DFT results

thortveitite-type Sc₂Ge₂O₇, Re_Ge, 1 in every 6 substituted by GGA-PBEsol (remark: doubtful: two programs disagree under PBEsol) → largest spin moment on one atom 0.486 μB
Rb₄MoS₄ [P4̄3m, cubic] by r2SCAN meta-GGA → largest spin moment on one atom 1.475 μB
MgAl₁₀O₁₆ [R3m, rhombohedral], N_O (site 1 of 8), 1 in every 16 substituted by r2SCAN meta-GGA (remark: doubtful) → largest spin moment on one atom 0.490 μB
CsCrVCl6 [P312] by HSE06 hybrid DFT → largest spin moment on one atom 2.921 μB
(110)-oriented Ta₃Mo₂Fe surface [P4/mmm, tetragonal], film thickness 6.7 Å by HSE06 hybrid DFT (remark: doubtful) → largest spin moment on one atom 2.881 μB
rhombohedral BiFeO₃ [R3c, rhombohedral] by WC → largest spin moment on one atom 3.755 μB [experimental value: ordered moment 3.75 μB (R3c, for Fe)]
ZnO [F4̄3m, cubic], Pt_Zn, 1 in every 16 substituted by PBEsol+U → largest spin moment on one atom 1.068 μB
V₂SnO₆ [P3̄1m, trigonal] by HSE06 hybrid DFT → largest spin moment on one atom 0.967 μB
CaV2O5 [Pmmn] by GGA-PBEsol (remark: not the ground state) → largest spin moment on one atom 0.740 μB
(110)-oriented Hf₂Co₄Ga₃ surface [C2/m, monoclinic], film thickness 11.1 Å by r2SCAN meta-GGA (remark: doubtful) → largest spin moment on one atom 1.430 μB
NiC₄N₂H₈O₄ [C2/m, monoclinic] by r²SCAN+rVV10 → largest spin moment on one atom 1.677 μB
MnFe₃Sn₂F₁₂ [C2, monoclinic] by HISS → largest spin moment on one atom 4.445 μB